Computed values

Crystal & Method & Result \\
\hline
LiAlSi(110) [F-43m]/ZnTe(110) [F-43m] & r2SCAN+rVV10 with HSE06 band edges & band offset VBM(LiAlSi) − VBM(ZnTe) 0.754 eV; band offset CBM(LiAlSi) − CBM(ZnTe) -0.817 eV \\
GaSb0.625As0.375/GaSb heterostructure, coherently strained to (110)-oriented GaSb & HSE06 + SOC & band offset CBM(GaSb) − CBM(GaAs0.375Sb0.625) 0.557 eV; band offset VBM(GaAs0.375Sb0.625) − VBM(GaSb) -0.0959 eV; computed band gap E_g of GaSb0.625As0.375 0.133 eV; computed band gap E_g of GaSb 0.593 eV \\
P42/nmc ZrO2(101) on P63/mmc GaSe(0001) & r2SCAN+rVV10 & separation work 0.483 J/m²; shortest nearest-neighbour distance across the interface 3.08 Å; potential step due to the interface dipole 0.612 eV \\
I4/mmm Sr2TiO4(001) on P63/mmc WS2(0001) & r2SCAN+rVV10 with HSE06 band edges & band offset VBM(Sr2TiO4) − VBM(WS2) 0.0728 eV; band offset CBM(Sr2TiO4) − CBM(WS2) 2.10 eV \\